Calculated properties

When EtOH adsorbed on Pt(111), with a quarter layer of O in fcc hollows (2×2) (molecular adsorption, coverage 0.94 nm⁻²) is calculated with rev-vdW-DF2, the shortest bond length between an O atom of the adsorbate and an Pt atom of the surface is 2.33 Å.